Calculated properties

formula & case & functional & remark & d_SAM (top uncoated-surface atom to top adsorbate atom, excl. H) [Å] \\
\hline
bare Ni(111) & ordered monolayer of the phosphonic acid C12H27O3P (R-PO(OH)2 → RPO3H* + ½ H2, R = dodecyl), 3.21 molecules per nm², 1 per cell & rev-vdW-DF2 & this kind of calculation missed its lab check & 11.7 \\